Calculated properties

crystal & space group & theory & volume [Å3/atom] \\
\hline
Ga8C & Fmm2 & DFT (r2SCAN) & 18.3 \\
orthorhombic Ge1 La2 Te4 & Cmcm, orthorhombic & r2SCAN+rVV10 & 30.6 \\
orthorhombic S2 Se1 Ti2 & Cmc2_1, orthorhombic & r2SCAN+rVV10 & 17.9 \\
tetragonal Nb2 O1 Te2 & P4/mmm, tetragonal & r2SCAN+rVV10 & 28.4 \\